DFT results

Ba6ZnCo5Si6O24 (P1) by r²SCAN+U => other spins edge below the valence band top 0.03 eV, other spins edge above the conduction band bottom 0.00 eV
monoclinic Mg2Cr2O7 (C2/m) by r²SCAN+U => other spins edge below the valence band top 1.31 eV, other spins edge above the conduction band bottom 1.28 eV
Cs2CrIF6 (I4/mmm) by r²SCAN+U => other spins edge below the valence band top 0.71 eV, other spins edge above the conduction band bottom 0.36 eV
monoclinic Eu(OH)Br (C2/m) by r²SCAN => other spins edge below the valence band top 4.47 eV, other spins edge above the conduction band bottom 0.28 eV
monoclinic Li2Ni3F8 (C2/m) by r²SCAN+U => other spins edge below the valence band top 0.11 eV, other spins edge above the conduction band bottom 0.70 eV
orthorhombic Ni2Mn3O8 (Pmn21) by r²SCAN+U => other spins edge below the valence band top 0.00 eV, other spins edge above the conduction band bottom 0.55 eV
PuOBr (P4/nmm) by r²SCAN+U => other spins edge below the valence band top 2.25 eV, other spins edge above the conduction band bottom 1.21 eV
monoclinic Sr2PuVO6 (P21/c) by r²SCAN+U => other spins edge below the valence band top 1.59 eV, other spins edge above the conduction band bottom 0.94 eV
scheelite-type NGW (I-4) by r²SCAN => other spins edge below the valence band top 0.03 eV, other spins edge above the conduction band bottom 0.06 eV
orthorhombic AgOsCl2F6 (Cmmm) by r²SCAN+rVV10 => other spins edge below the valence band top 0.24 eV, other spins edge above the conduction band bottom 0.92 eV
monoclinic CsNiPdF6 (C2) by r²SCAN+U => other spins edge below the valence band top 0.83 eV, other spins edge above the conduction band bottom 0.50 eV
cubic LiFeCr4O8 (F-43m) by r²SCAN+U => other spins edge below the valence band top 0.33 eV, other spins edge above the conduction band bottom 1.44 eV
triclinic C12H8CuN4O2 (P-1) by r²SCAN+rVV10 => other spins edge below the valence band top 0.30 eV, other spins edge above the conduction band bottom 0.33 eV
cubic Cu5FeO8 (F-43m) by r²SCAN+U => other spins edge below the valence band top 0.40 eV, other spins edge above the conduction band bottom 1.91 eV
monoclinic SrAgCrF6 (P21/c) by r²SCAN+U => other spins edge below the valence band top 0.21 eV, other spins edge above the conduction band bottom 0.13 eV
AlTi2O5 (Cmcm) by r²SCAN+U => other spins edge below the valence band top 3.49 eV, other spins edge above the conduction band bottom 0.34 eV